{"compound": "tantalum(IV) carbide (TaC)", "space_group": "Fm-3m", "system": "Zn solute, chemical potentials bounded by the elemental phases or spontaneous vacancy formation, competing compounds not considered", "method": "PBEsol on r²SCAN geometries", "remark": "the same calculation in r2SCAN missed its lab check", "equilibrium activation energy of diffusion by C vacancies, from its most stable site (Ta-rich) [eV]": 3.78, "equilibrium activation energy of diffusion by C vacancies, from its most stable site (C-rich) [eV]": 5.06}
{"compound": "molybdenum monocarbide (MoC)", "space_group": "P-6m2", "system": "Al solute, chemical potentials bounded by the elemental phases or spontaneous vacancy formation, competing compounds not considered", "method": "RPBE on r²SCAN geometries", "remark": "the same calculation in r2SCAN missed its lab check; this route is in doubt", "equilibrium activation energy of diffusion by C vacancies, from its most stable site (Mo-rich) [eV]": 5.40, "equilibrium activation energy of diffusion by C vacancies, from its most stable site (C-rich) [eV]": 6.51}
{"compound": "titanium(IV) carbide (TiC)", "space_group": "Fm-3m", "system": "Cu solute, chemical potentials bounded by the elemental phases or spontaneous vacancy formation, competing compounds not considered", "method": "r²SCAN", "remark": "this method missed its lab check", "equilibrium activation energy of diffusion by C vacancies, from its most stable site (Ti-rich) [eV]": 2.61, "equilibrium activation energy of diffusion by C vacancies, from its most stable site (C-rich) [eV]": 3.41}
{"compound": "zirconium(IV) carbide (ZrC)", "space_group": "Fm-3m", "system": "Cu solute, chemical potentials bounded by the elemental phases or spontaneous vacancy formation, competing compounds not considered", "method": "optB86b-vdW on r²SCAN geometries", "remark": "the same calculation in r2SCAN missed its lab check", "equilibrium activation energy of diffusion by C vacancies, from its most stable site (Zr-rich) [eV]": 2.94, "equilibrium activation energy of diffusion by C vacancies, from its most stable site (C-rich) [eV]": 4.13}